Sc4CdCu2Zn in R-3m by LDA → density of states within about 0.2 eV of the Fermi energy 0.891 states/eV per atom
ScHfAu4 in C2/m, +4.5% [001]/[010] shear strain by PBEsol → density of states within about 0.2 eV of the Fermi energy 0.221 states/eV per atom, ΔE vs. the undeformed cell 13.06 meV atom⁻¹, σ_shear 5.150 GPa
LiOsI6 in R-3m, at 1 GPa by PBEsol → density of states within about 0.2 eV of the Fermi energy 1.150 states/eV per atom, spin polarisation of the electronic states near the Fermi level -7.11 %, highest spin magnetic moment among all atomic sites 1.149 μB
Mo2CdC in R3m, on the lattice of Mo2GaC by PBEsol → density of states within about 0.2 eV of the Fermi energy 0.659 states/eV per atom, Fermi velocity averaged over the Fermi surface 3.474 10⁵ m/s
YPt3Ge in P4mm by rev-vdW-DF2 → density of states within about 0.2 eV of the Fermi energy 0.392 states/eV per atom, shear modulus (VRH average) 48.09 GPa, Young's modulus (Voigt–Reuss–Hill average) 128.1 GPa, single-crystal elastic constant C11 198.4 GPa, single-crystal elastic constant C12 101.4 GPa, single-crystal elastic constant C13 85.40 GPa
Pd7Al3 in C2/m by vdW-DF3-opt2 → density of states within about 0.2 eV of the Fermi energy 0.301 states/eV per atom
WRu8 in I4/mmm by HISS → density of states within about 0.2 eV of the Fermi energy 0.847 states/eV per atom
Lu3PdNi2 in P4/mmm, +2% biaxial strain in the (100) plane by WC → density of states within about 0.2 eV of the Fermi energy 0.643 states/eV per atom
MAX-phase Ta2GaC, at a pressure of 4 GPa by PBEsol → density of states within about 0.2 eV of the Fermi energy 0.368 states/eV per atom
WRuCu in I4mm, -1% biaxial strain in the (110) plane by r2SCAN → density of states within about 0.2 eV of the Fermi energy 0.911 states/eV per atom, Fermi velocity averaged over the Fermi surface 2.241 10⁵ m/s, ΔE vs. the undeformed cell 5.118 meV atom⁻¹, mean in-plane normal stress in the tension-positive convention -5.799 GPa
Co2TaSi2 in I4/mmm, +2.4% (100) biaxial strain by r2SCAN → density of states within about 0.2 eV of the Fermi energy 0.440 states/eV per atom, ΔE vs. the undeformed cell 16.93 meV atom⁻¹, mean in-plane normal stress in the tension-positive convention 8.765 GPa
quaternary Heusler MnRhCoSn by TPSS → density of states within about 0.2 eV of the Fermi energy 0.281 states/eV per atom, Fermi velocity averaged over the Fermi surface 6.388 10⁵ m/s, spin polarisation of the electronic states near the Fermi level 78.63 %, highest spin magnetic moment among all atomic sites 3.460 μB